{"formula": "TaPt12Al3", "sg": "P4/mmm", "case": "neutral Pt-on-Al antisite defect (PtAl) (site 2 of 2), simulation box of 32 atoms", "xc": "DFT-r2SCAN", "mean outward relaxation of the nearest neighbours around the defect [Å]": 0.027, "maximum displacement of a host atom from its unrelaxed position [Å]": 0.049}
{"formula": "CdZnTe2", "sg": "I-42d", "xc": "DFT-r2SCAN", "compression modulus [GPa]": 45}
{"formula": "Cd8STe7", "sg": "Amm2", "case": "neutral S-on-Te antisite defect (STe) (site 2 of 4), 32-atom cell, chemical potentials of the pure elements", "xc": "PET-OMAD-S (machine-learned potential)", "E_form [eV]": -0.1}
{"formula": "AlB2", "case": "(11-20) film, about 8 Å thick, with Sc for the outermost Al", "xc": "DFT-PBEsol", "mean nearest-neighbour distance [Å]": 1.899, "thickness between the outermost atoms [Å]": 6.450, "nearest-neighbour distance from a substitution site to the rest of the slab [Å]": 2.435}
{"formula": "YPd2Al3", "sg": "P6/mmm", "case": "Cd atom occupying an Al lattice site (CdAl), site fraction 1/18", "xc": "r2SCAN+rVV10", "DOS within ~0.4 eV of E_F [states/eV per atom]": 0.405}
{"formula": "BaPdAs", "sg": "P-6m2", "case": "(11-20) surface, film thickness 8.6 Å", "xc": "DFT-r2SCAN", "mean nearest-neighbour distance [Å]": 2.734, "film thickness (nucleus to nucleus) [Å]": 6.567, "minimum distance between any two atoms [Å]": 2.431}
{"formula": "Ba2ZrPdO6", "sg": "Fm-3m", "case": "Ta atom occupying a Zr lattice site (TaZr), site fraction 1/4", "xc": "optB88-vdW+U", "remark": "doubtful", "net magnetic moment of the simulation cell (spin only) [Bohr magnetons]": 0.054, "maximum site-projected spin moment [Bohr magnetons]": 0.011}
{"formula": "Co5Ga4Ge", "sg": "P4/mmm", "xc": "DFT-PBEsol", "DOS within ~0.2 eV of E_F [states/eV per atom]": 0.551, "DOS spin polarization near E_F [%]": 30.23, "Hill shear modulus [GPa]": 62.97, "VRH Young's modulus [GPa]": 170.5, "C11 [GPa]": 244.8, "C12 [GPa]": 167.9}
{"formula": "Hf6AgSb2", "case": "(10-10) slab, slab thickness of about 13 Å, indexed in the ordered cell, Hf atoms nearest the surface replaced with Ti", "xc": "DFT-PBEsol", "remark": "doubtful", "work function [eV]": 3.9}
{"formula": "Nb2O2F3", "sg": "C2/c", "case": "(001) surface, 5.4 Å film", "xc": "r2SCAN+rVV10", "work function [eV]": 4.7}
{"formula": "Hf4ZrC2N3", "sg": "I4mm", "case": "neutral vacant Zr site (VZr), 50-atom cell, chemical potentials of the pure elements", "xc": "PET-OMat-S (machine-learned potential)", "E_form [eV]": 5.9}
{"formula": "La3CoAl3Sn2", "sg": "P31m", "case": "neutral Sn-on-Al antisite defect (SnAl), simulation box of 27 atoms", "xc": "PBEsol+DMFT", "largest long-lived d-shell local moment in the paramagnetic state [Bohr magnetons]": 0.378, "largest instantaneous d-shell magnetic moment [Bohr magnetons]": 1.490}
{"formula": "Pd2TlSe3", "sg": "P-3m1", "xc": "DFT-HSE06", "remark": "doubtful", "calculated largest spacing between adjacent energy levels near the Fermi level [eV]": 0.714, "calculated occupied-unoccupied gap [eV]": 0.714}
{"formula": "AgNO3 (silver nitrate)", "sg": "P21212", "case": "(001) surface, film thickness 5.1 Å", "xc": "r2SCAN+SOC", "electron affinity χ [eV]": 4.1}
{"formula": "CdZn7S6Te2", "sg": "P3m1", "case": "neutral S vacancy (site 3 of 6), 48-atom cell, from the pure elements", "xc": "vdW-DF2", "remark": "doubtful: it includes the strain energy of another functional's geometry", "E_form [eV]": 3.0}
{"formula": "ZrCo3B2", "sg": "R-3m", "xc": "r2SCAN+SOC", "DOS within ~0.4 eV of E_F [states/eV per atom]": 0.500}
{"formula": "IrCoPt", "sg": "I4mm", "case": "Mn substituting for Ir, 1 in 18", "xc": "SOGGA", "DOS within ~0.4 eV of E_F [states/eV per atom]": 1.271, "DOS spin polarization near E_F [%]": -0.13, "maximum site-projected spin moment [Bohr magnetons]": 3.268}
{"formula": "MgCdHg4Zn2Te8", "sg": "Cm", "xc": "PET-MAD-S 1.6 (machine-learned potential)", "ΔE_f [eV/atom]": -0.4}
{"formula": "BaSrLaTaO6", "sg": "Cm", "xc": "SCAN", "calculated band gap [eV]": 4.2}
{"formula": "Zr3CrAl2C2", "sg": "P3m1", "case": "Mn atom occupying a Cr lattice site (MnCr), site fraction 1/4", "xc": "HSE03", "DOS within ~0.4 eV of E_F [states/eV per atom]": 0.303, "DOS spin polarization near E_F [%]": 6.15, "net magnetic moment of the simulation cell (spin only) [Bohr magnetons]": 8.816, "maximum site-projected spin moment [Bohr magnetons]": 3.490}
{"formula": "FePd3", "sg": "P63/mmc", "case": "Cu substituting for Fe, 1 in 6", "xc": "r2SCAN+rVV10", "DOS within ~0.4 eV of E_F [states/eV per atom]": 0.743, "DOS spin polarization near E_F [%]": -41.00, "net magnetic moment of the simulation cell (spin only) [Bohr magnetons]": 22, "maximum site-projected spin moment [Bohr magnetons]": 3.576}
{"formula": "NiCuTe", "sg": "F-43m", "xc": "DFT-PBEsol", "DOS within ~0.2 eV of E_F [states/eV per atom]": 0.505, "Fermi velocity averaged over the Fermi surface [10⁵ m/s]": 6.089, "Hill shear modulus [GPa]": 22.66, "VRH Young's modulus [GPa]": 63.95, "C11 [GPa]": 141.2, "C12 [GPa]": 108.7}
{"formula": "MgZnSn6O8", "case": "two-dimensional structure", "xc": "HSEsol", "remark": "doubtful: it includes the strain energy of another functional's geometry", "mixing energy relative to isostructural MgSn3O4 and ZnSn3O4 sheets [meV atom⁻¹]": 2.092}
{"formula": "Ir4NbSn7", "sg": "Amm2", "case": "intermediate pair", "xc": "DFT-r2SCAN", "d_min(Nb–Nb) [Å]": 4.440}